HSE predicts that the (10-10) surface of Pt5Al (space group P-62m) (4.1 Å film) has an electron work function of 5.28 eV. r²SCAN gives a strontium-for-europium substitution in europium iridium aluminum silicide (EuIrAl4Si2) (space group P4/mmm, no. 123) (substitution level 1/4) a density of states within about 0.4 eV of the Fermi energy of 0.396 states/eV per atom, a spin polarisation in the vicinity of the Fermi level of 42.78 %, a total magnetic moment per cell of 20.45 μ_B and a largest on-site spin moment of 6.828 μ_B. LDA predicts that As substituting for Cr in rock-salt CrN (space group Fm-3m) (1 in 16) (remark: not the ground state) has a density of states within about 0.4 eV of the Fermi energy of 1.011 states/eV per atom, a spin polarisation in the vicinity of the Fermi level of 51.04 %, a total magnetic moment per cell of 31.38 μ_B and a largest on-site spin moment of 2.108 μ_B. r²SCAN gives a cadmium-for-magnesium substitution in magnesium platinum boride (Mg2Pt6B) (space group Fm-3m, no. 225) (substitution level 1/8) a lattice parameter a of 8.097 Å, an average nearest-neighbor distance at the 12-coordinate dopant site of 2.890 Å and a relative change in volume per atom of 0.542 %. HSE gives Sb substituting for Te (next to 4 Pb and 2 Sn) in PbSnSeTe (space group Pmm2) (1 in 8) a calculated HOMO-LUMO gap of 0.000 eV. BEEF-vdW gives a (100)-oriented GaCu2AsSe4 surface (space group I-42m, no. 121) (d_slab = 14.2 Å) an electron work function of 4.80 eV. HSE predicts that a substitutional phosphorus impurity (site 1 of 2) in C (space group R-3m, no. 166) (substitution level 1/64) has a calculated HOMO-LUMO gap of 0.038 eV, a total magnetic moment per cell of 1 μ_B and a largest on-site spin moment of 0.071 μ_B. r²SCAN+rVV10 gives a (110)-oriented intermetallic V4Fe5Al surface (space group P4/mmm, no. 123) (d_slab = 6.0 Å) (remark: doubtful) an electron work function of 4.75 eV.